Simulation summary

A gain peak (mostly the antisymmetric Si-O stretch of O bonded to two Si) in the infrared difference spectrum (after less before, reacting groups only, field normal to the surface, 20 cm-1 line width) of the step O-H* + SiMe3(NC4H8) → O-SiMe2(NC4H8)* + CH4 on amorphous SiO2 surface with 4.1 OH groups per nm² (slab model with a cell area of 1.5 nm²) was studied in r2SCAN+rVV10 (remark: not checked against measurements; one small patch, and a learned potential made the glass; the product may have lower forms), where its ΔIIR gained per cell (equal-height single line) equals 240 km/mol.